Calculated properties

crystal, system, functional, remark, result
pristine TiN(100), "reaction Si(nBu)(OH)3 → C4H11O3Si* + H* (by O-H scission, with the H going to the surface's N; Si(nBu)(OH)3 = butyltrihydroxysilane), surface cell area 1.16 nm², p = 10 Pa", transition-state theory on rev-vdW-DF2//r²SCAN+rVV10, "this method missed its lab check on sticking probabilities; the product can fall back, so it assumes a further step that takes 1 s", "log₁₀ of the net reaction rate per surface site (s⁻¹) at 150 °C, side reactions ignored 1.4; log₁₀ of the net reaction rate per surface site (s⁻¹) at 250 °C, side reactions ignored 0.2; log₁₀ of the net reaction rate per surface site (s⁻¹) at 350 °C, side reactions ignored -2.3; log₁₀ of the net reaction rate per surface site (s⁻¹) at 450 °C, side reactions ignored -4.1"
OH-terminated amorphous SiO2 (4.1 OH nm⁻²), "reaction O-H* + Ru(EtCp)2 → O-Ru(EtCp)* + EtCpH (Ru(EtCp)2 = bis(ethylcyclopentadienyl)ruthenium) at a full inhibitor layer of 2,2,6,6-tetramethyl-3,5-heptanedione (enol) (bound by Hthd + OH* → C11H19O2* + H2O; 1.4 per nm²), surface cell area 1.45 nm², p = 10 Pa", transition-state theory on optB88-vdW//r²SCAN+rVV10, not checked against measurements; one patch of a glass that a learned potential made; the reference layer relaxed to a lower form; the slab has a lower form; with estimated vibrations, "log₁₀ of the net reaction rate per surface site (s⁻¹) at 150 °C, side reactions ignored -30.0; log₁₀ of the net reaction rate per surface site (s⁻¹) at 250 °C, side reactions ignored -24.0; log₁₀ of the net reaction rate per surface site (s⁻¹) at 350 °C, side reactions ignored -20.1"
"amorphous Si3N4 film surface with NH2 and NH site densities of 4.3 and 4.3 nm⁻², respectively", "reaction Ru(cymene)(chd) → Ru(cymene)* + chd (Ru(cymene)(chd) = (1,3-cyclohexadiene)(p-cymene)ruthenium), surface cell area 1.16 nm², p = 10 Pa", transition-state theory on r²SCAN+rVV10, this method missed its lab check on sticking probabilities; a lower path may exist; its edge-sharing tetrahedra may be unusually reactive; one patch of a glass that a learned potential made; the slab has a lower form; with estimated vibrations, "log₁₀ of the net reaction rate per surface site (s⁻¹) at 150 °C, side reactions ignored -28.6; log₁₀ of the net reaction rate per surface site (s⁻¹) at 250 °C, side reactions ignored -23.2; log₁₀ of the net reaction rate per surface site (s⁻¹) at 350 °C, side reactions ignored -19.5; log₁₀ of the net reaction rate per surface site (s⁻¹) at 450 °C, side reactions ignored -16.8"
"Ru (0001), bare", "reaction HfCp(OMe)3 → Hf(C5H5)(OMe)2* + OMe* (HfCp(OMe)3 = (cyclopentadienyl)trimethoxohafnium) at a full inhibitor layer of acetic acid (bound by AcOH → C2H3O2* + ½ H2; 7.6 per nm²), less one molecule per cell,, surface cell area 1.57 nm², p = 10 Pa", transition-state theory on rev-vdW-DF2//r²SCAN+rVV10, "not checked against measurements; a product has no bond to the surface, and might desorb; an unconfirmed saddle; the inhibitors move aside, over an unknown barrier; the product can fall back, so it assumes a further step that takes 1 s; with estimated vibrations", "log₁₀ of the net reaction rate per surface site (s⁻¹) at 150 °C, side reactions ignored -22.7; log₁₀ of the net reaction rate per surface site (s⁻¹) at 250 °C, side reactions ignored -19.4; log₁₀ of the net reaction rate per surface site (s⁻¹) at 350 °C, side reactions ignored -17.2"
OH-terminated amorphous HfO2 (6.7 OH nm⁻²), "reaction [C5H7O2]* + Hf(NMe2)4 → NMe2* + [C5H7O2]Hf(NMe2)3* (Hf(NMe2)4 = tetrakis(dimethylamido)hafnium) at a full inhibitor layer of acetylacetone (enol) (bound by Hacac + OH* → C5H7O2* + H2O; 3.3 per nm²), less one molecule per cell,, surface cell area 1.19 nm², p = 10 Pa", transition-state theory on rev-vdW-DF2//r²SCAN+rVV10, "not checked against measurements; from a constrained structure, not a true saddle; one patch of a glass that a learned potential made; other bonds change too; the constraint may raise the top; the product can fall back, so it assumes a further step that takes 1 s; with estimated vibrations", "log₁₀ of the net reaction rate per surface site (s⁻¹) at 150 °C, side reactions ignored -25.1; log₁₀ of the net reaction rate per surface site (s⁻¹) at 250 °C, side reactions ignored -23.1; log₁₀ of the net reaction rate per surface site (s⁻¹) at 350 °C, side reactions ignored -22.7"
bare Mo(110), "reaction MoCl5 → MoCl4* + Cl* at a full inhibitor layer of hexafluoroacetylacetone (enol) (bound by Hhfac → C5HO2F6* + ½ H2; 2.6 per nm²), 1.54 nm² cell, gas at 10 Pa", transition-state theory on r²SCAN+rVV10, "not checked against measurements; from a constrained structure, not a true saddle; the product can fall back, so it assumes a further step that takes 1 s; the top may be a constrained point on the way into the layer; with estimated vibrations", "log₁₀ of the net reaction rate per surface site (s⁻¹) at 250 °C, side reactions ignored -3.0; log₁₀ of the net reaction rate per surface site (s⁻¹) at 400 °C, side reactions ignored -5.0; log₁₀ of the net reaction rate per surface site (s⁻¹) at 550 °C, side reactions ignored -6.6"
"W (110), bare", "reaction HfCp(OMe)3 → C8H13HfO3* + H* (by C-H scission; HfCp(OMe)3 = (cyclopentadienyl)trimethoxohafnium) at a full inhibitor layer of aniline (bound by aniline → C6H6N* + ½ H2; 2.0 per nm²), surface cell area 1.48 nm², p = 10 Pa", transition-state theory on rev-vdW-DF2//r²SCAN+rVV10, not checked against measurements; assumes that the H is carried off; with estimated vibrations, "log₁₀ of the net reaction rate per surface site (s⁻¹) at 150 °C, side reactions ignored -1.5; log₁₀ of the net reaction rate per surface site (s⁻¹) at 250 °C, side reactions ignored -2.6; log₁₀ of the net reaction rate per surface site (s⁻¹) at 350 °C, side reactions ignored -3.4"
"noncrystalline Al2O3 having OH at an areal density of 7.2 per nm², plus the surface species produced by O-H* + Ru(PhEt)(Et-chd) → O-Ru(PhEt)(Et-chd·H)*", "reaction Ru(PhEt)(Et-chd·H)* + H2 → RuH(PhEt)* + Et-chd·H2, surface cell area 1.11 nm², p = 10 Pa", transition-state theory on HSE06-D3(BJ)//r²SCAN+rVV10, not checked against measurements; a higher saddle may lie on the way; a lower path may exist; its electronic state is in doubt; one patch of a glass that a learned potential made; the slab has a lower form; with estimated vibrations, "log₁₀ of the net reaction rate per surface site (s⁻¹) at 150 °C, side reactions ignored -13.5; log₁₀ of the net reaction rate per surface site (s⁻¹) at 250 °C, side reactions ignored -10.2; log₁₀ of the net reaction rate per surface site (s⁻¹) at 350 °C, side reactions ignored -7.9; log₁₀ of the net reaction rate per surface site (s⁻¹) at 450 °C, side reactions ignored -6.3"
"Cu (100), bare", "reaction MoOCl4 → MoOCl3* + Cl*, surface cell area 1.01 nm², p = 10 Pa", transition-state theory on optB88-vdW//r²SCAN+rVV10, r2SCAN+rVV10 missed its lab check on sticking probabilities; a structure isn't fully relaxed; an upper limit; no saddle was found, "log₁₀ of the net reaction rate per surface site (s⁻¹) at 150 °C, side reactions ignored 4.2; log₁₀ of the net reaction rate per surface site (s⁻¹) at 250 °C, side reactions ignored 4.2; log₁₀ of the net reaction rate per surface site (s⁻¹) at 350 °C, side reactions ignored 4.1; log₁₀ of the net reaction rate per surface site (s⁻¹) at 450 °C, side reactions ignored 4.1"
amorphous TiO2 with 4.1 OH per nm², "reaction O-H* + Hf(NO3)4 → O-Hf(NO3)3* + HNO3, 1.46 nm² cell, gas at 10 Pa", transition-state theory on r²SCAN+rVV10, this method missed its lab check on sticking probabilities; one patch of a glass that a learned potential made, "log₁₀ of the net reaction rate per surface site (s⁻¹) at 150 °C, side reactions ignored 0.2; log₁₀ of the net reaction rate per surface site (s⁻¹) at 250 °C, side reactions ignored 3.5; log₁₀ of the net reaction rate per surface site (s⁻¹) at 350 °C, side reactions ignored 3.6; log₁₀ of the net reaction rate per surface site (s⁻¹) at 450 °C, side reactions ignored 3.3"